Computed values

r2SCAN-D4//PBE0-D3(BJ) predicts that the gas-phase reaction MoO(OH)4 → MoO(OH)3 + OH (remark: not checked against measurements) has a BDE at 298 K of 321.6 kJ/mol.
ωB97M(2)//PBE0-D3(BJ) gives the gas-phase reaction CuCp(vtms) → CuCp + SiMe3(vinyl) (vtms: vinyltrimethylsilane) (remark: this method missed its lab check) a BDE at 298 K of 213.4 kJ/mol.
CCSD(T)//PBE0-D3(BJ) predicts that the gas-phase reaction GeMe3(CH2Ph) → GeMe3 + CH2Ph has a BDE at 298 K of 295.0 kJ/mol.
PBE0-D3(BJ) gives the gas-phase reaction Hf(SiMe3)Cl3 → HfCl3 + SiMe3 (remark: not checked against measurements) a BDE at 298 K of 249.9 kJ/mol and a ΔS_rxn at 298 K and 1 bar of 174 J/(mol K).
ωB97M(2)//PBE0-D3(BJ) predicts that the gas-phase reaction ScCp2(NEt2) → ScCp2 + NEt2 (remark: not checked against measurements) has a BDE at 298 K of 325.8 kJ/mol.
ωB97M-V//PBE0-D3(BJ) gives the gas-phase reaction ZrMeCl3 → ZrCl3 + Me (remark: not checked against measurements) a BDE at 298 K of 293.9 kJ/mol, a Gibbs free energy of reaction at 298 K and 1 bar of 250 kJ/mol, a Gibbs free energy of reaction at 500 K and 1 bar of 220 kJ/mol and a Gibbs free energy of reaction at 700 K and 1 bar of 191 kJ/mol.
ωB97M-V//PBE0-D3(BJ) predicts that the gas-phase reaction AsH2(tBu) → AsH(tBu) + H has a BDE at 298 K of 306.2 kJ/mol, a Gibbs free energy of reaction at 298 K and 1 bar of 271 kJ/mol, a Gibbs free energy of reaction at 500 K and 1 bar of 246 kJ/mol and a Gibbs free energy of reaction at 700 K and 1 bar of 220 kJ/mol.
ωB97M(2)//PBE0-D3(BJ) predicts that the gas-phase reaction P(OH)2 → P(OH) + OH (remark: not checked against measurements) has a BDE at 298 K of 398.9 kJ/mol.
PBE0-D3(BJ) gives the gas-phase reaction Mn(dmp)2 → Mn(dmp) + dmp (dmp: 3-dimethylaminopropyl) (remark: not checked against measurements) a BDE at 298 K of 297.6 kJ/mol and a ΔS_rxn at 298 K and 1 bar of 223 J/(mol K).
PBE0-D3(BJ) predicts that the gas-phase reaction Fe(CO)5 → Fe(CO)4 + CO (remark: this method missed its lab check; a ground state's spin is unsure) has a BDE at 298 K of 157.1 kJ/mol and a ΔS_rxn at 298 K and 1 bar of 186 J/(mol K).
PBE0-D3(BJ) predicts that the gas-phase reaction GaMe2(OiPr) → GaMe2 + OiPr (remark: not checked against measurements) has a BDE at 298 K of 385.0 kJ/mol and a ΔS_rxn at 298 K and 1 bar of 176 J/(mol K).
PBE0-D3(BJ) gives the gas-phase reaction SbMe2Ph → SbMe2 + Ph (remark: not checked against measurements) a BDE at 298 K of 282.8 kJ/mol and a ΔS_rxn at 298 K and 1 bar of 178 J/(mol K).
r2SCAN-D4//PBE0-D3(BJ) gives the gas-phase reaction ReCp(CO)2(OH2) → ReCp(CO)2 + H2O (remark: not checked against measurements) a BDE at 298 K of 100.5 kJ/mol.
r2SCAN-D4//PBE0-D3(BJ) predicts that the gas-phase reaction SiCl2(NMe2)2 → SiCl(NMe2)2 + Cl has a BDE at 298 K of 464.3 kJ/mol.
CCSD(T)//PBE0-D3(BJ) predicts that the gas-phase reaction ReO3F → ReO3 + F has a BDE at 298 K of 516.2 kJ/mol.
PBE0-D3(BJ) predicts that the gas-phase reaction SnH2F2 → SnHF2 + H has a BDE at 298 K of 292.8 kJ/mol and a ΔS_rxn at 298 K and 1 bar of 123 J/(mol K).